{"compound": "Ag at the fcc Cu Σ5 (210)[001] symmetric tilt GB", "system": "solute on the most highly compressed Cu site, 0.86 nm² of boundary per solute atom", "method": "DFT (r2SCAN)", "remark": "this method missed its lab check", "impurity segregation energy with respect to the substitutional position in bulk Cu (negative = attractive) [eV]": 0.00}